r2SCAN+rVV10 gives Ti2CO2 [Pmn21] a volume per atom of 10.3 Å3/atom.
DFT-r2SCAN predicts that monoclinic dimolybdenum trioxide (Mo₂O₃) [P2₁/m] has a volume per atom of 10.8 Å3/atom.
r2SCAN+rVV10 gives monoclinic NiGaTe₂ [Pc] a theoretical bandgap energy of 0.00 eV.
DFT-r2SCAN gives monoclinic Sr₃Sc₃Sb₄ [P2₁/m] a volume per atom of 31.4 Å3/atom.
DFT-r2SCAN predicts that BaMoSe4 [I41/a] has an E_f of -0.99 eV/atom.
r2SCAN+rVV10 predicts that TiTaBi2 [Cm] has an E_f of -0.10 eV/atom.
r2SCAN+rVV10 predicts that orthorhombic YAu₄P₂F [Cmce] has a net magnetic moment μ of 0.00 μ_B/atom.
r2SCAN+rVV10 predicts that tetragonal GeSe₄ [P4̄] has an E_f of -0.09 eV/atom.